Calculated properties

Si40O70 model of amorphous SiOₓ with x = 1.75, reaction Si-O + HCl → Si-Cl + H-O of one molecule with one Si-O bond, at one 1.63 Å bond picked as typical, with the attacked Si bonded to 4 O, and the leaving O to 2 Si at an angle of 137° to the bond, at the transition state / r2SCAN+rVV10 (remark: the glass is a bond-switching model) / distance from the attacked Si to the leaving O 1.85 Å / distance from the attacked Si to the molecule's Cl 2.43 Å / distance from the molecule's Cl to the transferred H 1.83 Å / distance from the leaving O to the transferred H 1.03 Å